Simulation summary

According to r2SCAN meta-GGA, V4GaS8 (F-43m) (+0.75% biaxial strain in the (001) plane) has a DOS near E_F (about ±0.4 eV) of 0.659 states/eV per atom, an energy difference ΔE with respect to the unstrained lattice of 0.860 meV per atom and a half-trace of the in-plane stress tensor (compression negative) of 1.104 GPa.